Simulation summary

With HSE, we obtain for the carbon interstitial (C_i) in the vicinity of the Al<sub>2</sub>O<sub>3</sub>–4H-SiC(0001) interface (3.1 Å into the amorphous Al<sub>2</sub>O<sub>3</sub> from interface 1, the Si face, (0001), of 4H-SiC against Al<sub>2</sub>O<sub>3</sub>, bonded to 1 Al + 2 O at charge +2, bonded to 4 Al at charge -4) (remark: one site in one model; includes a wider rearrangement of the stack; the defect moves or rebonds away from this site; not converged with the cell's size; its depth differs with its charge; this method missed its lab check) a Hubbard U of the defect level, U_eff, with q = -3 as the middle charge state of 0.88 eV.
Calculations on a Si vacancy defect near the (001) Si/Al<sub>2</sub>O<sub>3</sub> interface (in Si, 4.6 Å from interface 1 (upper Si(001) face in contact with Al<sub>2</sub>O<sub>3</sub>), site coordinated by 4 Si) with r²SCAN (remark: one site in one model; the defect moves or rebonds away from this site; a nearby site is lower; a lower state of another sort isn't counted; includes a wider rearrangement of the stack; not converged with the cell's size; the same calculation in HSE06 missed its lab check) yield a Hubbard U of the defect level, U_eff, with q = -1 as the middle charge state of -0.33 eV.
Calculations on interstitial oxygen close to the interface of amorphous Al<sub>2</sub>O<sub>3</sub> with the (001) face of In<sub>2</sub>O<sub>3</sub> in the bixbyite structure (0.0 Å into the amorphous Al2O3 from interface 2, bonded to 1 Al + 1 In + 1 O at charge +2, bonded to 4 In at charge -2) with TASK (remark: one site in one model; not converged with the cell's size; the same calculation in HSE06 missed its lab check) yield a Hubbard U of the defect level, U_eff, with q = +1 as the middle charge state of 0.50 eV.
With HSE06 (relaxed in HSE06), we obtain for interstitial O in amorphous Ga-Zn oxide (Ga:Zn = 5:1) (at a site where it rests at charge 0 as a peroxide ion, with O bonded to Ga at 1.98 Å, Zn at 2.02 Å, and O bonded to Ga at 1.89 Å, Zn at 2.06 Å) (remark: a learned potential made the glass; not checked against measurements, and a related check on crystals missed; one site in one model; includes a lasting rearrangement of the glass) a defect correlation energy U_eff of -0.84 eV.
With r²SCAN, we obtain for nitrogen substituting for oxygen near the interface of amorphous HfO<sub>2</sub> on amorphous InGa<sub>3</sub>Zn<sub>2</sub>O<sub>8</sub> (1.9 Å from interface 1 in a-HfO<sub>2</sub>, coordinated by 3 Hf and 1 Zn) (remark: one site in one model; includes a wider rearrangement of the stack; the same calculation in HSE06 missed its lab check) a Hubbard U of the defect level, U_eff, with q = +1 as the middle charge state of 0.67 eV and a Hubbard U of the defect level, U_eff, with q = 0 as the middle charge state of -0.64 eV.
With HISS, we obtain for an N vacancy in the near-interface region of SiO<sub>2</sub> on polar-face GaN (GaN side of interface 2, the N-face (000-1) of GaN facing SiO<sub>2</sub>, 5.9 Å in, 4 Ga neighbours) (remark: one site in one model; the same calculation in HSE06 missed its lab check) a Hubbard U of the defect level, U_eff, with q = +1 as the middle charge state of 2.63 eV and a Hubbard U of the defect level, U_eff, with q = 0 as the middle charge state of 0.04 eV.
Calculations on self-trapped holes (a peroxide at charge +2) in amorphous In-Ga oxide (In:Ga = 1:5) (in the few-Å vicinity of a VBM O atom, initially threefold coordinated (Ga 1.85 Å, Ga 1.90 Å, In 2.23 Å)) with HISS (remark: a learned potential made the glass; not checked against measurements, and a related check on crystals missed; a single hole may be bound too weakly; one site in one model) yield a defect correlation energy U_eff of -0.84 eV.
Calculations on interstitial H near the interface of GeO2 on Ge(001) (5.0 Å into the amorphous GeO2 from interface 1, bonded to 1 O at charge +1, bonded to 1 O at charge -1) with HSE (remark: one site in one model; includes a wider rearrangement of the stack; the H stays a proton, with its electrons on the stack's own atoms; not converged with the cell's size; its depth differs with its charge; this method missed its lab check) yield a Hubbard U of the defect level, U_eff, with q = 0 as the middle charge state of -0.01 eV.
With HISS, we obtain for Ga_As near the Al<sub>2</sub>O<sub>3</sub>/cation-terminated In<sub>0.5</sub>Ga<sub>0.5</sub>As(001) interface (in the In<sub>0.5</sub>Ga<sub>0.5</sub>As slab, 0.7 Å away from its lower cation-terminated (001) boundary with Al<sub>2</sub>O<sub>3</sub> (interface no. 2), bonded neighbours 2 Ga and 2 In) (remark: one site in one model; includes a wider rearrangement of the stack; not converged with the cell's size; its depth differs with its charge; the same calculation in HSE06 missed its lab check) a Hubbard U of the defect level, U_eff, with q = -1 as the middle charge state of -0.34 eV.
With HSE, we obtain for Si at the C site near the SiO<sub>2</sub>/polar 4H-SiC interfaces, model no. 3 (Si-coordinated site (CN = 4) in 4H-SiC, d = 3.8 Å from interface 1, (0001) Si face in contact with SiO<sub>2</sub>) (remark: one site in one model; this method missed its lab check) a Hubbard U of the defect level, U_eff, with q = +1 as the middle charge state of 0.61 eV.
With HSE, we obtain for O vacancy near the amorphous La<sub>2</sub>O<sub>3</sub>/amorphous SiO<sub>2</sub> interface (site in the amorphous La<sub>2</sub>O<sub>3</sub> film, 2.4 Å off interface 1, CN = 3 (La)) (remark: one site in one model; a lower electronic state wasn't relaxed; not converged with the cell's size; a broken-symmetry spin state; this method missed its lab check) a Hubbard U of the defect level, U_eff, with q = -1 as the middle charge state of 0.34 eV.
With HISS, we obtain for an Al vacancy near the interface of pseudomorphic Al<sub>0.25</sub>Ga<sub>0.75</sub>N on GaN(0001) (d = 1.6 Å from interface 1 into Al<sub>0.25</sub>Ga<sub>0.75</sub>N, the Ga face (0001) of GaN against Al<sub>0.25</sub>Ga<sub>0.75</sub>N, 4-fold N coordination) (remark: one site in one model; the defect moves or rebonds away from this site; the same calculation in HSE06 missed its lab check) a Hubbard U of the defect level, U_eff, with q = +3 as the middle charge state of 1.13 eV.
Calculations on O_i near the Al<sub>2</sub>SiO<sub>5</sub>/GaN(0001) interface (0.0 Å into the amorphous Al2SiO5 from interface 2, the N face, (000-1), of GaN against Al2SiO5, bonded to 1 Al + 3 Ga at charge +2, bonded to 1 Ga + 2 Si at charge -2) with TASK (remark: one site in one model; includes a wider rearrangement of the stack; the defect moves or rebonds away from this site; its depth differs with its charge; the same calculation in HSE06 missed its lab check) yield a Hubbard U of the defect level, U_eff, with q = +1 as the middle charge state of -2.84 eV.
Calculations on a near-interface Ga vacancy, HfO<sub>2</sub> on (110) GaAs (d = 1.1 Å from interface 2 on the GaAs side, lower GaAs (110) face contacting HfO<sub>2</sub>, 3×As + 1×O coordination) with TASK (remark: one site in one model; includes a wider rearrangement of the stack; the defect moves or rebonds away from this site; not converged with the cell's size; the same calculation in HSE06 missed its lab check) yield a Hubbard U of the defect level, U_eff, with q = -1 as the middle charge state of 1.06 eV and a Hubbard U of the defect level, U_eff, with q = -2 as the middle charge state of -0.87 eV.
With HSE, we obtain for interstitial O near the interface of amorphous HfO2 on amorphous In2O3 (3.1 Å into the amorphous HfO2 from interface 1, bonded to 3 Hf at charge 0, bonded to 3 Hf at charge -2) (remark: one site in one model; includes a wider rearrangement of the stack; the defect moves or rebonds away from this site; not converged with the cell's size; its depth differs with its charge; this method missed its lab check) a Hubbard U of the defect level, U_eff, with q = -1 as the middle charge state of -1.58 eV.
Calculations on an Al vacancy in the near-interface region of SiO<sub>2</sub> on polar-face Al<sub>0.25</sub>Ga<sub>0.75</sub>N (in Al<sub>0.25</sub>Ga<sub>0.75</sub>N, 3.9 Å from interface 2 (Al<sub>0.25</sub>Ga<sub>0.75</sub>N (000-1), N face, against SiO<sub>2</sub>), 4 N neighbours) with TASK (remark: one site in one model; not converged with the cell's size; the same calculation in HSE06 missed its lab check) yield a Hubbard U of the defect level, U_eff, with q = -1 as the middle charge state of -0.11 eV.
Calculations on Mg on Al's site near the interface of amorphous Al2O3 on amorphous InGa3Zn2O8 (0.0 Å into the amorphous InGa3Zn2O8 from interface 1, at a site bonded to 5 O) with HISS (remark: one site in one model; involves a charge at which the stack's own anions bond to each other; the same calculation in HSE06 missed its lab check) yield a Hubbard U of the defect level, U_eff, with q = 0 as the middle charge state of -0.59 eV.
Calculations on an O vacancy near the interface of orthorhombic HfO2(100) on amorphous SiO2 (5.7 Å into the orthorhombic HfO2 from interface 2, at a site bonded to 3 Hf) with r²SCAN (remark: one site in one model; a nearby site is lower; a lower state of another sort isn't counted; the same calculation in HSE06 missed its lab check) yield a Hubbard U of the defect level, U_eff, with q = +1 as the middle charge state of 0.46 eV.
With HISS, we obtain for a near-interface oxygen vacancy in the Al<sub>2</sub>O<sub>3</sub>/In-terminated InP(001) stack (4.6 Å into the amorphous Al2O3 from interface 1, the upper cation-terminated (001) face of InP against Al2O3, at a site bonded to 3 Al) (remark: one site in one model; a charge may be bound only by the small cell; a lower structure may be missing; the same calculation in HSE06 missed its lab check) a Hubbard U of the defect level, U_eff, with q = +1 as the middle charge state of -0.13 eV.
Calculations on N_O near the Al<sub>2</sub>O<sub>3</sub>/GaN(0001) interface (depth 0.8 Å in the amorphous Al<sub>2</sub>O<sub>3</sub> from interface 1 (Ga-polar (0001) GaN/a-Al<sub>2</sub>O<sub>3</sub>), site with 2 Al and 1 Ga neighbours) with r²SCAN (remark: one site in one model; the same calculation in HSE06 missed its lab check) yield a Hubbard U of the defect level, U_eff, with q = 0 as the middle charge state of 0.55 eV.
Calculations on V_Ge near the interface of SiO<sub>2</sub> on a strain-relaxed Si<sub>0.25</sub>Ge<sub>0.75</sub>(001) substrate (distance into Si<sub>0.25</sub>Ge<sub>0.75</sub> from interface 2: 3.3 Å, first coordination shell of 3 Ge and 1 Si) with HISS (remark: one site in one model; a nearby site is lower; a lower state of another sort isn't counted; the same calculation in HSE06 missed its lab check) yield a Hubbard U of the defect level, U_eff, with q = 0 as the middle charge state of 0.22 eV, a Hubbard U of the defect level, U_eff, with q = -1 as the middle charge state of 0.76 eV and a Hubbard U of the defect level, U_eff, with q = -2 as the middle charge state of 0.43 eV.
With HSE, we obtain for interstitial O in amorphous InGaZnO4 (at a site where it rests at charge 0 as a peroxide ion, with O bonded to Ga at 2.04 Å, Zn at 2.16 Å, In at 2.27 Å, and O bonded to Ga at 2.06 Å, Ga at 2.15 Å, In at 2.42 Å) (remark: a learned potential made the glass; not checked against measurements, and a related check on crystals missed; a single hole may be bound too weakly; one site in one model; includes a lasting rearrangement of the glass; a lower form of another sort isn't counted) a defect correlation energy U_eff of -0.93 eV.
With HISS, we obtain for O_i point defect near the interface of a-Al<sub>2</sub>O<sub>3</sub> on a-In<sub>3</sub>GaZn<sub>2</sub>O<sub>8</sub> (2.9 Å deep in amorphous Al<sub>2</sub>O<sub>3</sub> measured from interface 2, +2 state with 2 Al and 1 In neighbours, -2 state with 2 Al and 1 Zn neighbours) (remark: one site in one model; the defect moves or rebonds away from this site; its depth differs with its charge; the same calculation in HSE06 missed its lab check) a Hubbard U of the defect level, U_eff, with q = 0 as the middle charge state of 1.17 eV.
Calculations on a Ge vacancy defect near the (001) Ge/HfO<sub>2</sub> interface (in Ge, 4.7 Å from interface 1 (upper Ge(001) face in contact with HfO<sub>2</sub>), site coordinated by 4 Ge) with TASK (remark: one site in one model; the same calculation in HSE06 missed its lab check) yield a Hubbard U of the defect level, U_eff, with q = +1 as the middle charge state of -0.26 eV.
With TASK, we obtain for carbon interstitial close to the SiO<sub>2</sub>/Si<sub>3</sub>N<sub>4</sub> interface (1.3 Å into the amorphous SiO2 from interface 2, bonded to 1 N + 1 O + 1 Si at charge +2, bonded to 1 O + 2 Si at charge -2) (remark: one site in one model; the defect moves or rebonds away from this site; its depth differs with its charge; the same calculation in HSE06 missed its lab check) a Hubbard U of the defect level, U_eff, with q = +1 as the middle charge state of -1.60 eV and a Hubbard U of the defect level, U_eff, with q = 0 as the middle charge state of 3.58 eV.
With HSE, we obtain for near-interface Ga vacancy in a pseudomorphic Al<sub>0.5</sub>Ga<sub>0.5</sub>N/GaN(0001) heterostructure (in GaN, 1.6 Å from interface 2 (GaN (000-1), N face, against Al<sub>0.5</sub>Ga<sub>0.5</sub>N), 4 N neighbours) (remark: one site in one model; the defect moves or rebonds away from this site; not converged with the cell's size; this method missed its lab check) a Hubbard U of the defect level, U_eff, with q = +3 as the middle charge state of 0.99 eV.
With DD-PBE0, we obtain for interstitial O in amorphous In-Ga-Zn oxide (In:Ga:Zn = 10:1:1) (at a site where it rests at charge 0 as a peroxide ion, with O bonded to In at 2.17 Å, In at 2.21 Å, and O bonded to In at 2.16 Å, In at 2.24 Å) (remark: a learned potential made the glass; not checked against measurements, and a related check on crystals missed; a single hole may be bound too weakly; one site in one model; includes a lasting rearrangement of the glass) a defect correlation energy U_eff of -1.15 eV.
Calculations on O interstitial in amorphous In<sub>2</sub>O<sub>3</sub> (site hosting a peroxo group at defect charge 0, one O bound to two In (2.16, 2.22 Å) and the other to three In (2.11, 2.33, 2.53 Å)) with HSE06 (relaxed in HSE06) (remark: a learned potential made the glass; not checked against measurements, and a related check on crystals missed; one site in one model) yield a defect correlation energy U_eff of -0.61 eV.
With HISS, we obtain for a Si vacancy near the interface of nitrided SiO2 on Si0.75Ge0.25(110) strained to Si (distance into Si<sub>0.75</sub>Ge<sub>0.25</sub> from interface 1: 2.7 Å, first coordination shell of 2 Ge and 2 Si) (remark: one site in one model; a nearby site is lower; a lower state of another sort isn't counted; the defect moves or rebonds away from this site; includes a wider rearrangement of the stack; its rebonding leaves an atom further out short of a bond; not converged with the cell's size; the same calculation in HSE06 missed its lab check) a Hubbard U of the defect level, U_eff, with q = +1 as the middle charge state of 0.60 eV and a Hubbard U of the defect level, U_eff, with q = 0 as the middle charge state of 0.68 eV.
Calculations on interstitial H near the interface of amorphous Al2O3 on SnO(001) (5.3 Å into the SnO layer from interface 2, coordination 1 O (q = +1) and 2 Sn (q = -1)) with HISS (remark: one site in one model; the same calculation in HSE06 missed its lab check) yield a Hubbard U of the defect level, U_eff, with q = 0 as the middle charge state of -0.78 eV.
Calculations on a near-interfacial H_i defect in the a-HfO<sub>2</sub>/single-layer MoS<sub>2</sub> heterostructure (at a depth of 0.4 Å inside the single-layer MoS<sub>2</sub> measured from interface 2, with 1 O bond(s) in the +1 charge state and 1 S bond(s) in the -1 charge state) with HSE06+D3(BJ) (remark: one site in one model; this method missed its lab check) yield a Hubbard U of the defect level, U_eff, with q = 0 as the middle charge state of -2.57 eV.
With r²SCAN, we obtain for interstitial O near the interfaces of the Si(001)/SiO<sub>2</sub>/ZrO<sub>2</sub> stack (depth 0.9 Å in a-SiO<sub>2</sub> from interface 1, top Si(001) face/SiO<sub>2</sub>, binds to 2 Si in charge state +1 and to 2 Si in charge state -2) (remark: one site in one model; its rebonding leaves an atom further out short of a bond; the defect moves or rebonds away from this site; not converged with the cell's size; its depth differs with its charge; the same calculation in HSE06 missed its lab check) a Hubbard U of the defect level, U_eff, with q = -1 as the middle charge state of -2.05 eV.